Simulation summary

Within DFT-HSE06, alpha-zinc metaphosphate is found to have an E$_f$ of -2.15 eV atom⁻¹. In experiments on ZnP2O6 (phase not stated), the formation enthalpy is -497.9 kcal/mol (single crystal, 298.15 K).
Within DFT-r2SCAN, Cd1 S4 Sc2 (space group Fd-3m) is found to have a magnetic moment of 0.00 Bohr magnetons per atom.
N2 Sc1 Ti2 (space group Immm) was studied in DFT-r2SCAN, where its V/N equals 12.3 Å³ per atom.
Within r2SCANh, Cs7CuSn8I8O48 (space group P3) is found to have a magnetic moment of 0.00 Bohr magnetons per atom.